Calculated properties

- CsTl2NbTe2Se2 [Fmm2, orthorhombic]: HSE06 energy of mixing from CsTl2NbTe4 and CsTl2NbSe4 in the I-42m structure -13.55 meV/atom